Formula	Space group	Case	Method	Remark	Result
chalcopyrite magnesium silicon nitride	-	-	PET-OMAD-S+D3(BJ) (machine-learned potential)	-	average volume per atom 10.4 A^3/atom
ZrPtSe4	No. 10	-	PBE+D3(BJ)	-	average volume per atom 22.2 A^3/atom
ordered Ge0.5Si0.5O2	No. 9	+1.6% biaxial strain in the (001) plane, other dimensions held	revPBE	doubtful	mh* (harmonic average over directions) 3.528 mₑ
Zn5S2Se2Te	No. 160	-	PET-MAD-S 1.6 (machine-learned potential)	-	second-order elastic constant C44 26.20 GPa
Mo3ReS8	No. 187	-	WC	-	DOS within ~0.4 eV of EF 0.254 states/eV per atom
Rb2SrSnIBr5	No. 47	-	DFT-PBEsol	-	a-axis length 5.798 Å; lattice constant b 6.110 Å; c-axis length 11.65 Å; mass density 3.636 g cm⁻³; average nearest-neighbour interatomic distance 3.133 Å; shortest center-to-vertex distance in the Rb coordination polyhedron 3.974 Å
CdZnSi4O10	No. 38	-	vdW-DF-cx	doubtful: it includes the strain energy of another functional's geometry	formation energy from the elements -2.27 eV atom⁻¹
aluminum nitride (AlN)	-	sheet	DFT-PBE	-	mh* (harmonic average over directions) 1.490 mₑ